{"formula": "amorphous Si3N4 surface with 4.3 NH2 and 4.3 NH groups per nm², as against an amorphous SiO2 surface with 4.1 OH groups per nm²", "case": "initial uptake of HfCl4 after the inhibitor trimethoxy(propyl)silane (100 Pa; a layer with a one-molecule gap in each cell wherever it stays), precursor at 10 Pa", "xc": "transition-state theory on optB88-vdW//r2SCAN+rVV10 (no better than guessing on published processes)", "remark": "r2SCAN+rVV10 missed its lab check on sticking probabilities; first steps on ideal surfaces, not a film's selectivity; one patch of a glass that a learned potential made; the slab has a lower form; this approach missed its lab check on selectivity; uptake on Si3N4 may be too high", "base-10 logarithm of the uptake rate on Si3N4 normalized to that on SiO2 at 150 °C": 0.0, "base-10 logarithm of the uptake rate on Si3N4 normalized to that on SiO2 at 250 °C": 0.0, "base-10 logarithm of the uptake rate on Si3N4 normalized to that on SiO2 at 350 °C": 0.0}